Simulation summary

| crystal | case | functional | remark | result |
|---|---|---|---|---|
| gaseous ClO2⁻ | singlet, anion of: chlorine dioxide | ωB97X-D3(BJ) | - | energy of zero-point vibrations 0.135 eV |
| chlorine substituting for oxygen in amorphous InGaZnO$_{4}$ with a low density of 5.24 g/cm³ | on a fourfold-coordinated O site with Zn (1.99, 2.00 Å) and In (2.05, 2.16 Å) neighbors in the defect-free host | HISS | a learned potential made the glass; not checked against measurements; one site in one model; includes a lasting rearrangement of the glass | energy of reaction of ½Cl$_{2}$ with the oxygen vacancy of charge 0 to give a filled site of charge +1 (Fermi level at the bottom of the conduction band, negative if energetically favourable) -1.87 eV; energy of reaction of ½Cl$_{2}$ with the oxygen vacancy of charge +2 to give a filled site of charge +1 (Fermi level at the bottom of the conduction band, negative if energetically favourable) -3.20 eV |
| B-doped Σ7 (0001) twist grain boundary in hcp Ru | one segregated atom for every 1.33 nm² of boundary | RPBE | the same calculation in r2SCAN missed its lab check | minimum segregation energy over all sites, relative to an interstitial site in bulk Ru (negative if bound) -1.22 eV |
| cleavage of iodine from surface-bound SiI$_{4}$, with SiI$_{3}$ and I both staying adsorbed, on NiSi$_{2}$(111) terminated by silicon | - | rev-vdW-DF2 | this method missed its lab check; an adsorbate has partly split | forward activation barrier from the adsorbed reactant 0.05 eV |
| amorphous multicomponent oxide with In, Ga and Zn cations in a mole ratio of 4:1:1 | In atom (bonded to 5 O; to 6 O without the defect; 2.67 Å from the defect) at an O vacancy holding one H (charge -1; as H on metal; the missing O was bonded to 2 In, 1 Ga and 1 Zn; nearest metals Zn at 1.8 Å, In at 1.8 Å, Zn at 2.5 Å, In at 2.7 Å and In at 3.5 Å) | LAK on r2SCAN geometries | such values missed their lab check, which had only other elements; a learned potential made the glass; it may ionize in a larger cell; metals trap two of the electrons, and in HSE06 such forms are almost never as stable as charge +1 | C_Q(¹¹⁵In) 203 MHz |
| ZnO (P63mc) with Be on 2.78% of the Zn sites (1.2×10²¹ cm⁻³) | periodic array of neutral dopants, at the undoped r2SCAN lattice, no spin-orbit coupling | TASK on r2SCAN geometries | not checked against measurements | Ω$_{cell}$ × rms electron–dopant matrix element M$_{kk}$′ for k and k′ 0.60 Å⁻¹ apart at 1.05 eV from the band edge 43 eV Å³ |
| an antiparallel bilayer of H-WTe2 on H-MoTe2 in AbA AcA stacking | sites lettered from the bottom, anions in capitals, strained to a common lattice | rev-vdW-DF2 | not checked against measurements | electrostatic potential of the top vacuum region relative to the bottom one 21.1 mV |
| clean monoclinic ZrO$_{2}$($\bar{1}$11) slab | surface O atom (bonded to 3 Zr, and to Hf of the adsorbate; 0.3 Å below the adsorbate-free surface's top heavy atom) beside the adsorbed product of the step HfCl3* → HfCl2* + Cl* (earlier: HfCl4 dissociates at its bond to Cl), adsorbate coverage of 0.75 per nm² | PBEsol ΔSCF on r2SCAN+rVV10 geometries | its lab check passed, but had no case like this; the product may have lower forms | O 1s binding energy (referenced to the vacuum level of the adsorbate-free surface, calibrated to one measured line) 535.74 eV; O 1s binding energy shift relative to the substrate peak 0.40 eV |